DFT results

Calculations on trigonal BaLaIrO$_6$ (#149) with r²SCAN yield an iridium site moment of 0.77 μ_B and an oxygen site moment of 0.12 μ_B.
With r²SCAN, we obtain for rhombohedral Li$_4$Ho$_3$YS$_8$ (#166) a DOS effective mass m$_d$* of the conduction band of 1.1 m_e, a N$_c$ at room temperature of 2.8e+19 cm⁻³, a splitting between the lowest and second-lowest conduction bands of 0.00 eV, a hole eff. mass of 0.96 m_e, a hole density-of-states effective mass of 2.8 m_e and an effective density of states in the valence band at room temperature of 1.1e+20 cm⁻³.
With r²SCAN, we obtain for cubic Sr$_2$MgAl (#225) an avg. Bader charge (Sr) of 1.20 e, an avg. Bader charge (Mg) of -0.54 e and an avg. Bader charge (Al) of -1.86 e.
Calculations on monoclinic Ba$_8$IrAu$_2$Zn (#10) with r²SCAN yield a computed band gap including spin-orbit coupling of 0.00 eV.